DD-RSH-CAM gives a Ta_i center in dysprosium oxide (Dy2O3) (space group Ia-3, No. 206) (remark: this charge state isn't settled) a minimum Ta–O interatomic distance in charge state -3 of 2.25 angstrom.